amorphous-phase Al₂SiO₅, reaction Si-O + H2O → Si-OH + H-O of one molecule with one Si-O bond, at one 1.61 Å bond selected for low product energy, attacked Si coordinated by 4 O, leaving O by 1 Si and 1 Al, Si–O–Al angle 113° by r²SCAN+rVV10 (remark: this method missed its lab check on reaction energies; a learned potential made the glass; other bonds change too; the search is unsure in glasses with a metal) → G(products) − G(reactants) at 25 °C with each gas at 1 bar -0.55 eV, G(products) − G(reactants) at 400 °C with each gas at 1 bar 0.06 eV, G(products) − G(reactants) at 900 °C with each gas at 1 bar 0.83 eV
YPt2 in Fd-3m, r2SCAN structure by r²SCAN → average Fermi velocity 5.04 ×10⁵ m/s
single O-for-Co substitution 3.8 Å under the mixed Co–Si termination of CoSi₂(110), oxygen relaxes away from the ideal site by r²SCAN+rVV10 on rescaled rev-vdW-DF2 geometries (remark: the same calculation in rev-vdW-DF2 missed its lab check on pure metals) → formation energy of substitutional O from gaseous H₂O, yielding H₂ gas and ferromagnetic bulk Co 1.80 eV
a-Ta₂O₅ (4.7 OH/nm²), reaction O-H* + HfI4 → O-HfI3* + HI, A = 1.27 nm², P = 10 Pa by transition-state theory on optB88-vdW//r²SCAN+rVV10 (remark: not checked against measurements; one patch of a glass that a learned potential made; the slab has a lower form) → Arrhenius-form activation energy for release of the gaseous product from the surface at 250 °C 0.51 eV, base-10 logarithm of the product desorption rate constant in s⁻¹ at 250 °C 10.2
Y-doped wurtzite AlN with Y on 16.7% of cation sites, filling adjacent (0001) planes one after another, Al₄₀Y₈N₄₈ cell relaxed to zero stress, spatially uniform P reversal passing through the layered hexagonal configuration by r²SCAN → Ps = ΔP/2 along the c axis 124.8 μC cm⁻²
amorphous In2O3, O atom (bonded to 4 In at 2.10 to 2.32 Å) (the lower in coupling of 2 such), defect-free, quenched sample 3 by LAK on r²SCAN geometries (remark: such values missed their lab check; a learned potential made the glass) → C_Q(¹⁷O) -2.36 MHz
loss of one H atom from adsorbed 2,4-pentanedionate to give CH₃C(O)CC(CH₃)O(a) and H(a) on Ir(211), acac: acetylacetonate by rev-vdW-DF2 (remark: not checked against measurements) → reaction energy at infinite separation of the adsorbed species -0.38 eV
In_4 on Si(100)-(2×1) fully terminated by H at one H per dimer atom, not reacted with the substrate by GGA-PBEsol (remark: the same calculation in r2SCAN+rVV10 missed its lab check; rests on an intact structure that is metastable against reacting with the surface; the flat form isn't level) → energy of the heaped or upright form less the flat-lying form 0.31 eV
AsGa in F4̄3m, no. 216, (111)[112̄] shear at a constant hydrostatic pressure of 8 GPa, other stress components relaxed, stress and strain relative to the hydrostatic state by r²SCAN → min. Ga-As distance at max. stress (neighbors defined at zero strain) 2.38 Å, longest Ga-As distance at maximum stress among pairs that are neighbours in the undeformed lattice 2.43 Å
beta-Ga₂O₃, N–C complex (N_O–C_O), charge 0, spin 1/2, on the O site with 3 Ga at a mean 1.87 Å and the O site with 3 Ga at a mean 1.87 Å, about Cs symmetry, nucleus: O with 3 Ga at 1.84 to 1.96 Å, 3.11 Å from the atom with the most spin, mean of 2 alike by HSE (remark: this charge is never the stable one) → smallest-magnitude principal value of the ¹⁷O hyperfine tensor -11.7 MHz, ¹⁷O A-tensor eigenvalue of intermediate magnitude -11.9 MHz, oxygen-17 hyperfine interaction tensor eigenvalue farthest from zero -27.4 MHz, core contribution to the ¹⁷O Fermi contact term 3.98 MHz
(112̄0)-plane 180° domain wall of wz-Ga₀.₉₃₃Sc₀.₀₆₇N, armchair inversion domain wall, one random 240-site supercell by LDA on r²SCAN+rVV10 geometries (remark: not checked against measurements) → domain wall energy 365 mJ/m², average domain wall migration barrier per unit area for a one-step advance of a flat wall 304 mJ/m²
protolytic elimination of HF from AlF₃ + HI to form AlF₂I in the gas phase by transition-state theory with Eckart tunneling on r²SCAN-D4//ωB97X-D3(BJ) (remark: the same calculation in ωB97M-V missed its lab check on rates; overstated, as the saddle lies below the reactants) → base-10 logarithm of the limiting high-pressure rate constant k∞ in cm³ molecule⁻¹ s⁻¹ at 100 °C -14.2, base-10 logarithm of the limiting high-pressure rate constant k∞ in cm³ molecule⁻¹ s⁻¹ at 200 °C -13.0, base-10 logarithm of the limiting high-pressure rate constant k∞ in cm³ molecule⁻¹ s⁻¹ at 300 °C -12.3, base-10 logarithm of the limiting high-pressure rate constant k∞ in cm³ molecule⁻¹ s⁻¹ at 400 °C -11.8
bare Si₀.₅Ge₀.₅(100)-p(2×2) with asymmetric dimers, recoil ejection of Si from the surface, PKA: Si with 3 Si–Ge bonds to the surface, depth from topmost atom: 0.88 Å, direction: outward normal, cell: 1.22 nm², temperature: 0 K by r²SCAN (remark: not checked against measurements) → unrelaxed removal energy of neutral Si (all atoms fixed) 5.94 eV
gaseous In(OH)3, name: trihydroxoindium by ωB97M-V//ωB97X-D3(BJ) → O 2p contribution to the hole orbital after ionisation without geometry relaxation 98 %, root-mean-square radius of the orbital emptied on vertical ionisation 1.6 Å
t-phase ZrO₂ (P42/nmc) with 6.25 cation % Sr filled layer by layer into adjacent cation planes stacked along [010] of the polar phase and compensating vacancies at 3.12% of the O positions, Zr₃₀Sr₂O₆₂ supercell, cell shape and volume relaxed to zero stress by r²SCAN+rVV10 (remark: this method missed its lab check) → direction-averaged clamped-strain static permittivity 33.9, smallest principal component of the clamped static dielectric tensor 30.3, median principal value of the static relative permittivity tensor, constant strain 34.0, largest principal static εr at constant strain 37.5
atomic H adsorbed on Ru(0001) precovered with 1.3 dmbd per nm², 1.59 nm² cell, dmbd: 2,3-dimethylbutadiene by rev-vdW-DF2 (remark: this method missed its lab check on clean surfaces) → formation energy relative to H₂(g) -0.60 eV